Simulation summary

Cu$_{2}$Ru$_{3}$TaTi$_{4}$(11$\bar{2}$0) (R3m), 8.7-Å-thick slab | optPBE-vdW (remark: doubtful: it includes the strain energy of another functional's geometry) | surface energy 2.06 J/m²
Ge$_{3}$Ni$_{2}$Zr$_{2}$ (Cmcm) | r2SCAN | lattice constant a 3.946 Å | lattice constant b 17.03 Å | lattice constant c 6.555 Å | density 7.807 g/cm³ | mean distance to the nearest neighbour 2.463 Å | shortest distance between two atoms 2.313 Å
Ca$_{2}$InIr$_{2}$Sn$_{3}$(010) (Cm), 6.5-Å-thick slab | HSE12s | calculated band gap 0.00 eV
Ge$_{2}$LaPd(001) (Cmcm), 4.4-Å-thick slab | HISS (remark: doubtful: it includes the strain energy of another functional's geometry) | surface energy 1.12 J/m²
Ba$_{2}$OPSbZn$_{2}$ (P1) | B3LYP | calculated band gap 1.51 eV
Co3NiAs3S5 (R3), neutral As vacancy, 24-atom cell | r2SCAN+rVV10 | density of states within about 0.4 eV of the Fermi level 0.303 states/eV per atom | spin polarisation near the Fermi level 51.63 % | net spin moment of the cell 2.995 μB | largest spin moment on one atom 1.206 μB
AlAsGa$_{3}$P$_{3}$ (Pm), Hg atom occupying an Al lattice site, on 1 of 4 sublattice sites | EV93 | calculated widest gap near the Fermi level 1.537 eV | calculated gap between filled and empty levels 0.000 eV
Cl$_{2}$K (C2/m) | PET-OMat-S (machine-learned potential) | volume 33.7 Å³ per atom
AuY$_{2}$Zn$_{7}$ (C222), In atom occupying a Zn lattice site (site 2 of 5), on 1 of 21 sublattice sites | HSE06 | density of states within about 0.4 eV of the Fermi level 0.428 states/eV per atom
C$_{2}$SbSc$_{3}$ (P6$_{3}$/mmc), neutral missing Sc atom (6-fold site), 36-atom supercell | PBEsol (remark: doubtful: the average over energy may be far from the value at the Fermi level itself, and can even change the other way) | density of states within about 0.4 eV of the Fermi level 0.610 states/eV per atom
BMn$_{2}$Rh$_{6}$(111) (Fm$\bar{3}$m), 4.5-Å-thick slab | PBEsol | net magnetic moment 0.73 μB per atom
GeS$_{2}$Sc$_{3}$, (001)-oriented film, ~11 Å thick ({110} of the parent cubic lattice), outermost Sc replaced by Y | LDA | density of states within about 0.2 eV of the Fermi level 0.423 states/eV per atom
Ba2CdZnO2S2 (P3m1), (11-20) surface, 4.1 Å film | PBEsol | electron affinity 1.89 eV
GeMoSi (I4mm) | r2SCAN | volume 14.2 Å³ per atom
Hf2Ti2VSe10 (C2/m) | rVV10 | lowest optical phonon at the zone centre (negative if imaginary) 35.52 cm⁻¹
Pt$_{4}$Se$_{7}$TaTe$_{3}$ (P3m1) | PBEsol | density of states within about 0.4 eV of the Fermi level 0.359 states/eV per atom
AuBaIn$_{3}$(100) (I4mm), 9.5-Å-thick slab | v2-sregTM | calculated band gap 0.00 eV
AcHO$_{2}$(100) (P2$_{1}$/m), 13.0-Å-thick slab | r2SCAN | electron affinity 1.16 eV
CHf$_{2}$N$_{2}$Ti (P$\bar{3}$m1) | r2SCAN | lattice constant a 3.174 Å | lattice constant c 7.697 Å
MgS2O7 (P-1), Te substituting for S (4-fold site), 1 in 8 | GW (G₀W₀@r2SCAN) | calculated widest gap near the Fermi level 7.481 eV | calculated gap between filled and empty levels 7.481 eV
Pd2PtSn2 (Cmc21), (100) surface, 4.3 Å film | LDA (remark: doubtful: it includes the strain energy of another functional's geometry) | surface energy 1.41 J/m²
AgAs$_{2}$AuBa$_{2}$(11$\bar{2}$0) (P$\bar{6}$m2), 4.5-Å-thick slab | r2SCAN | ionization potential 3.28 eV
Ba$_{3}$Pd$_{2}$Zn$_{4}$ (C2/m), Li atom occupying a Zn lattice site (next to 1 Pd and 2 Zn), on 1 of 12 sublattice sites | HSE06 | substitution energy 0.27 eV
C$_{5}$Hf$_{6}$O (C2/m) | PBEsol | density of states within about 0.4 eV of the Fermi level 0.196 states/eV per atom | shear modulus (Hill average) 192.0 GPa | Young's modulus (Hill average) 456.7 GPa | Poisson's ratio (Hill average) 0.190 | longitudinal speed of sound in a polycrystal 6.192 km/s | transverse speed of sound in a polycrystal 3.832 km/s
C$_{2}$N$_{2}$Ti$_{5}$V$_{3}$(010) (Cm), 3.4-Å-thick slab | HSE06 (remark: doubtful: it includes the strain energy of another functional's geometry) | surface energy 2.57 J/m²
Ca2HgBr6 (C2/m), sheet, 3 layers | HSE06+D3(BJ) | calculated band gap 3.18 eV
Nb3TiC2Ge2 (P3m1), neutral Ti interstitial, 32-atom cell | PBEsol | density of states within about 0.4 eV of the Fermi level 0.452 states/eV per atom
Al$_{3}$MgSiSr (P3m1) | WC | calculated band gap 0.00 eV
CsCl-type InPd, Mn atom occupying a Pd lattice site, on 1 of 16 sublattice sites | r2SCAN+rVV10 | substitution energy 1.37 eV
Ti6VRh5 (Cmmm), (010) surface, 12.9 Å film | r2SCAN | surface energy 1.96 J/m²
MgO$_{4}$Se (Pnma), Zn atom occupying a Mg lattice site, on 1 of 8 sublattice sites | r2SCAN | substitution energy 3.18 eV
PtGe2 (Fm-3m), (110) surface, 10.6 Å film | TM | density of states within about 0.2 eV of the Fermi level 0.373 states/eV per atom